Simulation summary

Calculations on MnAlBSnO6 (space group R3, No. 146) (at the lattice parameters of HgAlBSnO6) with TASK yield a magnetization M of 0.50 μB/atom.

Calculations on MnAu5 (space group Amm2) with HSE06 (remark: not the ground state) yield a magnetization M of 0.78 μB/atom.

Calculations on MnGeO3 (space group R32) with HSE06 (remark: not the ground state) yield a magnetization M of 1.00 μB/atom.

Calculations on Hf4ZrMn5 (space group P4/mmm, No. 123) with r2SCAN yield a magnetization M of 1.25 μB/atom.

With MS0, we obtain for CoPtPdNi5 (space group P4/mmm) a magnetization M of 0.81 μB/atom.

Calculations on UV2O6 (space group C2/m, No. 12) with PBEsol yield a magnetization M of 0.44 μB/atom.

With MS-B86bl, we obtain for sodium hexafluoroiridate(IV) (space group P-31m, No. 162) (at 15 GPa) a magnetization M of 0.11 μB/atom.

With HISS, we obtain for AgSnZnMnSe4 (space group C2, No. 5) (↑↑↓) a magnetization M of 0.17 μB/atom.